Computed values

Cu$_{2}$SrBaO$_{4}$ (Amm2, No. 38) was studied in HSE06, where its computed bandgap equals 3.11 eV.
Ag$_{4}$Y$_{3}$Sr (P4/mmm, No. 123) was studied in r2SCAN, where its elastic stiffness constant C$_{11}$ equals 95.5 GPa, its elastic stiffness constant C$_{12}$ equals 37.6 GPa, its elastic stiffness constant C$_{13}$ equals 45.5 GPa, its elastic stiffness constant C$_{33}$ equals 86.8 GPa, its elastic stiffness constant C$_{44}$ equals 26.2 GPa and its elastic stiffness constant C$_{66}$ equals 22.0 GPa.
Within r2SCAN, Bi$_{2}$In$_{2}$Au$_{2}$Rh (C2/m, No. 12) is found to have a bulk resistivity times mean free path along the axis where the product is largest of 24.8 ×10⁻¹⁶ Ω m².
Within r2SCAN+rVV10, Pu$_{2}$NaKBr$_{8}$ (P2/m, No. 10) is found to have a formation enthalpy of -1.87 eV per atom.
Mo$_{2}$NbO$_{6}$ (P4$_{2}$nm, No. 102) was studied in r2SCAN+U, where its largest spin magnetic moment in an atom-centered sphere equals 1.68 μB, its average spin splitting in the highest 1 eV of occupied states equals 0.062 eV, its avg. spin splitting (CBM to CBM + 1 eV) equals 0.082 eV and its min E(other magnetic orders) − min E(altermagnetic orders) equals 7.1 meV per magnetic atom.
TiHf$_{2}$Sr$_{3}$O$_{9}$ (P-3m1, No. 164) was studied in r2SCAN, where its avg. Bader vol. (Sr) equals 16.7 Å^3, its avg. Bader vol. (Hf) equals 9.5 Å^3, its avg. Bader vol. (Ti) equals 6.7 Å^3 and its avg. Bader vol. (O) equals 13.7 Å^3.
Within r2SCAN, Pd$_{8}$P (I4/mmm, No. 139) (remark: elastically unstable) is found to have a crystallographic density D$_{x}$ of 11.1 g/cc.
Within r2SCAN, Al$_{2}$Rb$_{2}$Sb$_{2}$O$_{7}$ (P-3m1, No. 164) is found to have a hole effective mass in the ab plane of 7.7 mₑ and an effective mass of holes in the c direction of 3.0 mₑ.
Zr$_{3}$NiS$_{6}$ (R-3, No. 148) was studied in r2SCAN, where its formation enthalpy equals -1.57 eV per atom.
Within r2SCAN+U, RuNiCaO$_{6}$ (C2, No. 5) is found to have a local magnetic moment on Ni of 0.08 μB and a local magnetic moment on Ru of 0.97 μB.
ABW-type LiZnAsO$_{4}$·H$_{2}$O was studied in r2SCAN, where its r2SCAN gap without SOC equals 4.01 eV.
Ti$_{3}$InN$_{2}$ (P6$_{3}$/mmc, No. 194) was studied in HSE06, where its computed bandgap equals 0.00 eV.
Within r2SCAN, YbYAl$_{6}$B$_{8}$O$_{24}$ (R32, No. 155) is found to have a local magnetic moment on Yb of 0.94 μB.
TaGeSi (P3212) was studied in r2SCAN, where its avg. Bader vol. (Ta) equals 14.2 Å^3, its avg. Bader vol. (Ge) equals 16.0 Å^3 and its avg. Bader vol. (Si) equals 15.4 Å^3.
BiPd$_{4}$Ca$_{2}$Sb$_{3}$ (P-4m2, No. 115) was studied in r2SCAN, where its formation enthalpy equals -0.71 eV per atom.
Within r2SCAN, Zn$_{3}$Ni$_{7}$ (C2/m, No. 12) is found to have a Drude plasma energy ħΩ_p of 4.39 eV, an rms band velocity at the Fermi level of 3.77 ×10⁵ m/s, a ρλ of 11.9 ×10⁻¹⁶ Ω m², a lowest plasma frequency ω$_{p}$ of 4.22 eV, a largest principal plasma frequency of 4.63 eV and a ρλ product along the best axis of 10.9 ×10⁻¹⁶ Ω m².